PdPt5Bi (space group P4/mmm) was studied in DFT-r2SCAN, where its plasma frequency equals 5.57 eV, its rms Fermi velocity equals 4.91 ×10⁵ m/s, its resistivity times mean free path equals 9.21 ×10⁻¹⁶ Ω m², its lowest plasma frequency equals 4.92 eV, its highest plasma frequency equals 5.86 eV and its resistivity times mean free path along best axis equals 8.13 ×10⁻¹⁶ Ω m².
Within DFT-r2SCAN, MgRhP (space group P-62m) is found to have a plasma frequency of 4.30 eV, a rms Fermi velocity of 6.55 ×10⁵ m/s, a resistivity times mean free path of 20.0 ×10⁻¹⁶ Ω m², a lowest plasma frequency of 1.61 eV, a highest plasma frequency of 7.10 eV and a resistivity times mean free path along best axis of 7.67 ×10⁻¹⁶ Ω m².
Within DFT-r2SCAN, tetragonal Hf8In (space group I4/mmm, tetragonal) is found to have a plasma frequency of 2.76 eV, a rms Fermi velocity of 2.73 ×10⁵ m/s, a resistivity times mean free path of 19.0 ×10⁻¹⁶ Ω m², a lowest plasma frequency of 2.74 eV, a highest plasma frequency of 2.80 eV and a resistivity times mean free path along best axis of 18.6 ×10⁻¹⁶ Ω m².
PdPt4Sb2 (space group P4/mmm) was studied in DFT-r2SCAN, where its plasma frequency equals 4.90 eV, its rms Fermi velocity equals 6.00 ×10⁵ m/s, its resistivity times mean free path equals 13.0 ×10⁻¹⁶ Ω m², its lowest plasma frequency equals 4.54 eV, its highest plasma frequency equals 5.54 eV and its resistivity times mean free path along best axis equals 10.5 ×10⁻¹⁶ Ω m².
Within DFT-r2SCAN, monoclinic Ca3Ga2Si2 (space group C2/m, monoclinic) is found to have a plasma frequency of 3.00 eV, a rms Fermi velocity of 4.90 ×10⁵ m/s, a resistivity times mean free path of 28.1 ×10⁻¹⁶ Ω m², a lowest plasma frequency of 2.07 eV, a highest plasma frequency of 4.03 eV and a resistivity times mean free path along best axis of 17.1 ×10⁻¹⁶ Ω m².
tetragonal Hf2NTiZr (space group P4/mmm, tetragonal) was studied in DFT-r2SCAN, where its plasma frequency equals 4.26 eV, its rms Fermi velocity equals 3.43 ×10⁵ m/s, its resistivity times mean free path equals 10.3 ×10⁻¹⁶ Ω m², its lowest plasma frequency equals 3.71 eV, its highest plasma frequency equals 4.51 eV and its resistivity times mean free path along best axis equals 9.03 ×10⁻¹⁶ Ω m².
orthorhombic CaInSc (space group Pnma, orthorhombic) was studied in DFT-r2SCAN, where its plasma frequency equals 0.24 eV, its rms Fermi velocity equals 2.14 ×10⁵ m/s, its lowest plasma frequency equals 0.16 eV and its highest plasma frequency equals 0.28 eV.
Ba2Mg12Pt7 (space group P-6) was studied in DFT-r2SCAN, where its plasma frequency equals 3.26 eV, its rms Fermi velocity equals 5.14 ×10⁵ m/s, its resistivity times mean free path equals 25.0 ×10⁻¹⁶ Ω m², its lowest plasma frequency equals 2.76 eV, its highest plasma frequency equals 4.08 eV and its resistivity times mean free path along best axis equals 16.5 ×10⁻¹⁶ Ω m².